crystal; space group; case; theory; remark; result
Ge₂BiSbTe₂Se₃; No. 8; -; HSEsol; doubtful: it includes the strain energy of another functional's geometry; mixing energy relative to Ge₂BiSbTe₅ and Ge₂BiSbSe₅ in the Cm structure 10.16 meV atom⁻¹
ZrTaSnSe₂S₄; -; nanosheet; DFT-PBE; -; "nearest-neighbor distance averaged over all atoms 2.544 angstrom; geometric thickness (center to center of the outermost atoms) 3.232 angstrom; a-axis length 3.641 angstrom; cell length b 19.33 angstrom; S–neighbour distance averaged over the 3 closest atoms 2.558 angstrom; Se–neighbour distance averaged over the 3 closest atoms 2.707 angstrom"